DFT results

Q: What does r2SCAN+rVV10 give for one Ru adatom on 0.25 ML S/Pt(111) (remark: the program warned about an electronic state; the added element's arrangement is assumed)?
A: The nearest-neighbour distance to S at the preferred adsorption site is 2.24 Å, the Δz from the clean surface's topmost atom, at the most stable binding site is 0.34 Å, the Bader charge q in the most favorable site is 0.58 e and the unsigned Hirshfeld spin moment of the adatom in its ground-state adsorption site is 0.00 Bohr magnetons.

Task: estimate the r2SCAN+rVV10 result for a lone rhenium adatom on monolayer WS₂ (remark: the adatom is metastable, as it's lower once it enters or rearranges the surface).
Answer: nearest-neighbour distance to S at the preferred adsorption site 2.23 Å, Δz from the clean surface's topmost atom, at the most stable binding site 1.25 Å, Bader charge q in the most favorable site 0.58 e and unsigned Hirshfeld spin moment of the adatom in its ground-state adsorption site 1.79 Bohr magnetons